According to OFR2, WCu3Ni4 in I4/mmm (remark: doubtful: it includes the strain energy of another functional's geometry) has an energy of formation of 0.03 eV/atom.

According to PBEsol, HfZrSi2As2 in P4mm has an energy of formation of -0.81 eV/atom.

At the PBEsol level, manganese disulphide (MnS2) in P42/mnm shows an energy of formation of -0.47 eV/atom. Experiment gives MnS2 (Pa-3) a formation enthalpy of -224 kJ/mol (298 K).

At the LDA level, CrN in P-6m2 (remark: doubtful: it includes the strain energy of another functional's geometry) shows an energy of formation of -0.96 eV/atom. Experiment gives CrN (cubic, Fm-3m) a formation enthalpy of -0.643 eV/atom.

According to MACE-MPA-0 (machine-learned potential), Mg4P2BrCl in I-4 has an energy of formation of -0.94 eV/atom.

At the r2SCAN level, MnCoSi in P-62m (remark: doubtful: it includes the strain energy of another functional's geometry) shows an energy of formation of -0.42 eV/atom.

According to PBEsol, SnGe2Si5 in Pmm2 has an energy of formation of 0.07 eV/atom.

At the WC level, MgGeH6 in R-3 shows an energy of formation of 0.12 eV/atom.

According to RPA@r2SCAN, NbAuAl in P63/mmc has an energy of formation of -0.31 eV/atom.

At the PBEsol level, CdGa2S2Se2 in P1 shows an energy of formation of -0.65 eV/atom.

According to r2SCAN+D3(BJ), TiSnTaS6 in P3m1 has an energy of formation of -1.12 eV/atom.

According to SevenNet-l3i5 (machine-learned potential), Na2AlBSe4 in I-4 has an energy of formation of -0.78 eV/atom.

At the HSE06 level, AgInSeTe in R3m (remark: doubtful: it includes the strain energy of another functional's geometry) shows an energy of formation of -0.36 eV/atom.

At the PBEsol level, Ni6AlGaSi4 in P6/mmm shows an energy of formation of -0.55 eV/atom.

At the PBEsol level, bridgmanite (MgSiO3) in Pnma shows an energy of formation of -2.79 eV/atom. When it is measured, the formation enthalpy is -1457 kJ/mol, or -3.0206 eV/atom (Mg-perovskite, 298 K).

According to HSE06, HfTi2Zn3 in P4/mmm has an energy of formation of -0.17 eV/atom.

According to PET-OMat-S (machine-learned potential), SrCa3Cu4 in P3m1 has an energy of formation of -0.12 eV/atom.

At the r2SCAN+rVV10+SOC level, Sc2BiSbSe6 in Cm (remark: doubtful: it includes the strain energy of another functional's geometry) shows an energy of formation of -1.11 eV/atom.

At the r2SCAN level, La2Cu3Sn6 in I4mm shows an energy of formation of -0.43 eV/atom.

At the PET-MAD-S 1.6 (machine-learned potential) level, CdAlH5 in Immm shows an energy of formation of 0.12 eV/atom.

At the r2SCAN level, Sr2LiAl7 in P-4m2 shows an energy of formation of -0.25 eV/atom.

At the PET-MAD-S 1.6 (machine-learned potential) level, BaScTe2F in P4/mmm shows an energy of formation of -2.47 eV/atom.

According to PET-MAD-S 1.6 (machine-learned potential), V2PdHgS4 in P312 has an energy of formation of -0.84 eV/atom.

According to PBEsol, V3Ru4Zn in R-3m has an energy of formation of -0.30 eV/atom.

At the PBEsol level, CdPbAs2 in Amm2 shows an energy of formation of 0.10 eV/atom.

According to PBEsol+D3(BJ), Cs2CeBr6 in P-3m1 has an energy of formation of -2.03 eV/atom.

According to PET-OMat-S (machine-learned potential), Li2CdGeS3Se in Cm has an energy of formation of -0.84 eV/atom.

According to r2SCAN, Cu2HgPbS3Se in Cm has an energy of formation of -0.29 eV/atom.

At the HSE06 level, Ge2SnSi3C6 in P1 shows an energy of formation of 0.54 eV/atom.

At the PBEsol level, ZnPtBi2O8 in P2/m shows an energy of formation of -0.91 eV/atom.

According to SevenNet-0 (machine-learned potential), Mn3CoNi4 in I4/mmm (remark: doubtful: it relaxed to a cell whose proportions differ from the given one's by over 8%) has an energy of formation of -0.01 eV/atom.

According to HSE06, Nb3WPt8 in Immm has an energy of formation of -0.71 eV/atom.